Simulation summary

With DFT-PBE, we obtain for rhombohedral InBP2 in R3m, rhombohedral a N(E) within ~0.2 eV of E_F of 0.056 states/eV per atom, a G_Hill of 42.47 GPa, an E_VRH of 108.1 GPa, a C11 of 112.5 GPa, a C12 of 49.42 GPa and a C13 of 47.76 GPa.